GGA-PBEsol predicts that ZrGeSi4O12 in C222, no. 21 (remark: doubtful) has a hole mass (harmonic mean over directions) of 2.525 m_e.
PBEsol+D3 predicts that a sheet of Sn2SSe3 in Cm (1 layer) has a hole mass (harmonic mean over directions) of 0.386 m_e.
PBEsol+D3(BJ) predicts that In2GaAl2PAs4 in Cm has a hole mass (harmonic mean over directions) of 0.102 m_e.
GLLB-SC gives alpha-ZrNBr (remark: doubtful) a hole mass (harmonic mean over directions) of 0.804 m_e.
optB88-vdW predicts that a sheet of WSSe in P-3m1 (4 layers) has a hole mass (harmonic mean over directions) of 0.626 m_e.
GGA-PBEsol gives InGaAl4N6 in Cm, no. 8 (remark: doubtful) a hole mass (harmonic mean over directions) of 0.830 m_e.
GGA-PBEsol gives Hg2AlIn3Te8 in C2, no. 5 a hole mass (harmonic mean over directions) of 0.148 m_e and an energy of mixing from HgAl2Te4 and HgIn2Te4 in the I-4 structure of 2.346 meV/atom.
DFT-LDA predicts that a 2D form of 1T-SnSSe (2 layers) has a hole mass (harmonic mean over directions) of 0.381 m_e.
AM05 predicts that Ba4Hf2Zr2S11O in I4/mmm, no. 139 (remark: doubtful) has a hole mass (harmonic mean over directions) of 0.603 m_e.
rVV10 predicts that GeSb2S2Te2 in R3m, no. 160 has a hole mass (harmonic mean over directions) of 0.390 m_e.
PBE+D3(BJ) gives SnPtS4 in C2/m (remark: doubtful) a hole mass (harmonic mean over directions) of 0.580 m_e.
PBEsol+D3(BJ) gives a sheet of In2TeSe in R3m (2 layers) a hole mass (harmonic mean over directions) of 1.946 m_e.
BLYP predicts that Ba2SrCaTi4O12 in I4/mmm (remark: doubtful) has a hole mass (harmonic mean over directions) of 1.293 m_e.
PBE+D3(BJ) gives a 2D form of 3R-MoSe2 (3 layers) a hole mass (harmonic mean over directions) of 0.940 m_e.
GGA-PBE predicts that MgZn4S4Se in R3m, no. 160 has a hole mass (harmonic mean over directions) of 0.595 m_e.
r²SCAN predicts that SnSiO4 in I4_1md, no. 109 has a hole mass (harmonic mean over directions) of 1.417 m_e and a highest zone-centre vibration of the computed cell of 885.3 cm⁻¹.